Computed values

* monoclinic yttrium chloride YCl₃ (space group C2/m), conduction-band electrons: HSE06 with spin–orbit coupling Seebeck coefficient (1e+18 cm⁻³ doping, 600 K) -725 uV/K, Seebeck coefficient (1e+19 cm⁻³ doping, 600 K) -527 uV/K, Seebeck coefficient (1e+20 cm⁻³ doping, 600 K) -331 uV/K, Seebeck coefficient (1e+21 cm⁻³ doping, 600 K) -148 uV/K
* CaHBr (space group P4/nmm): r²SCAN and r²SCAN+rVV10 largest ωLO among the polar modes 1136 cm^-1
* triclinic CaAsO₃ (space group P1̄), hole-type charge carriers: HSE06 with spin–orbit coupling Seebeck coefficient (1e+18 cm⁻³ doping, 900 K) 784 uV/K, Seebeck coefficient (1e+19 cm⁻³ doping, 900 K) 586 uV/K, Seebeck coefficient (1e+20 cm⁻³ doping, 900 K) 387 uV/K, Seebeck coefficient (1e+21 cm⁻³ doping, 900 K) 188 uV/K
* trigonal ZnCoTeO₆ (space group P3̄1c): r²SCAN+U constant-volume specific heat (Cv, 298 K) 0.465 kJ/(kg K)
* rhombohedral magnesium indium telluride MgIn₂Te₄ (space group R3̄m): r²SCAN+rVV10 vibrational free energy at 50 K 20 meV atom⁻¹, vibrational free energy at 100 K 12 meV atom⁻¹, vibrational free energy at 200 K -17 meV atom⁻¹, vibrational free energy at 298 K -58 meV atom⁻¹, vibrational free energy at 600 K -227 meV atom⁻¹, vibrational free energy at 1000 K -511 meV atom⁻¹
* monoclinic sodium chromium fluoride Na₂CrF₄ (space group P2₁/c): r²SCAN+U u_rms(F) along a at 298 K 0.122 Å, rms displacement u_rms of F along [010] at T = 298 K 0.123 Å, u_rms,∥c(F, 298 K) 0.119 Å
* orthorhombic erbium gallium sulfide Er₃GaS₆ (space group Cmc2₁): r²SCAN shortest Ga–S distance 2.26 Å, shortest Er–S distance 2.64 Å
* rhombohedral rhodium fluoride RhF₃ (space group R3̄c): r²SCAN Fröhlich polaron constant α of conduction electrons 0.923, conduction-band polaron binding energy 69 meV, m*_pol (electron) 3.8 m_0, hole Fröhlich coupling constant 0.838, polaron binding energy for holes 63 meV, h⁺ polaron eff. mass 3.5 m_0
* BaSbSe2F (space group P-1), at 300 K: r²SCAN+rVV10 median mean free path of heat carriers 11 nm, median phonon group velocity (heat-carrying modes) 1.4 km s⁻¹, median lifetime of heat-carrying phonons 8.9 ps
* chalcostibite CuSbS₂, hole-type charge carriers: r²SCAN with spin–orbit coupling (remark: The undoped crystal's own electrons and holes change the coefficient by 10 μV/K or more up to 10¹⁹ per cm³ at 900 K, and the second set's often at heavier doping and lower temperature too. Those values, of which some even have their sign reversed, hang on the gap, and on giving electrons and holes the same relaxation time. r2SCAN usually makes a gap too narrow. HSE06 gives these bands a gap of 1.60 eV) maximum power factor divided by relaxation time at 300 K 14 ×10¹⁰ W/(m K² s), maximum power factor divided by relaxation time at 600 K 36 ×10¹⁰ W/(m K² s), maximum power factor divided by relaxation time at 900 K 54 ×10¹⁰ W/(m K² s)
* trigonal barium calcium silver phosphide BaCaAg₂P₂ (space group P3̄m1): HSE electronic contribution to the dielectric constant 10.4, optical refractive index 3.22, Δn 0.398, sub-bandgap reflectance 0.277, electronic polarizability αe 25.3 Å³ per formula unit
* orthorhombic SiSe (space group Cmc2₁): r²SCAN and r²SCAN+rVV10 electronic contribution to the dielectric constant 7.65, ε_ionic 2.81, optical refractive index 2.77, Δn 0.534, sub-bandgap reflectance 0.220, electronic polarizability αe 8.03 Å³ per formula unit
* B1 SrS, hole-type charge carriers: r²SCAN with spin–orbit coupling peak relaxation-time-normalized power factor at 300 K with S at least 100 μV K⁻¹ in absolute value 11 ×10¹⁰ W/(m K² s)
* monoclinic ordered In₀.₅Ga₁.₅O₃ (space group Cm), conduction-band electrons: HSE06 with spin–orbit coupling Seebeck coefficient (1e+18 cm⁻³ doping, 600 K) -414 uV/K, Seebeck coefficient (1e+19 cm⁻³ doping, 600 K) -222 uV/K, Seebeck coefficient (1e+20 cm⁻³ doping, 600 K) -74 uV/K
* tetragonal copper hafnium telluride Cu₄HfTe₄ (space group I4̄2m): r²SCAN and r²SCAN+rVV10 largest ωLO among the polar modes 221 cm^-1
* hexagonal sodium oxide Na₂O₂ (space group P6̄2m): r²SCAN (remark: signs depend on the cell's orientation) purely electronic Pockels coefficient r11 0.26 pm/V